KBa2BiO [P4/mmm, #123] by MACE-MPA-0 (machine-learned potential) → min. optical phonon freq. at Γ (imag. as negative) -94.36 1/cm
Ti2TaCd [Fm-3m, #225] by LAK → ΔHf 0.2 eV per atom
Mo3Co3Al2 [R32, #155], at 4 GPa by SG4 → average volume per atom 13 A^3/atom
MgCd3S3Se [P3m1], -1.2% biaxial strain in the (0001) plane by AM05 → strain-induced change in total energy 2.182 meV per atom, ⟨σ∥⟩ (tension positive) -1.117 GPa